First-principles data

YCd2PO6 (space group #148) | QSGW | calculated Eg: 4.6 eV
PtSnHfSe6 (space group #146), at p = 1.5 GPa | r2SCAN+D3(BJ) | unit cell dimension a: 6.437 angstrom | c: 17.83 angstrom | volumetric mass density: 7.520 g/cm^3 | mean nearest-neighbor separation: 2.560 angstrom | d_min(Hf–first shell): 2.670 angstrom | longest Hf bond length in the first coordination shell: 2.683 angstrom